When Ba3Lu2O6 (space group #139) is calculated with py-sc-fermi, on r2SCAN's energies with HSE06's band edges (remark: or less), the log10 of the free electrons per cm³ at 300 K is 8.0.
We ran DFT-HSE06 on PbTi2O6 (space group #12) and found that its computed least direct gap is 2.70 eV, its computed band gap with spin-orbit coupling is 2.38 eV, its density is 6.18 g/cm³ and its energy above competing phases is 33 meV/atom.
We ran DFT-r2SCAN on the (110) surface of PdPtSe2 (space group P42/m) and found that its surface energy is 0.8 J/m2.
We ran DFT-r2SCAN on the (011) surface of BaSiSe2S (space group Pnma) (remark: may be polar) and found that its surface energy is 0.5 J/m2.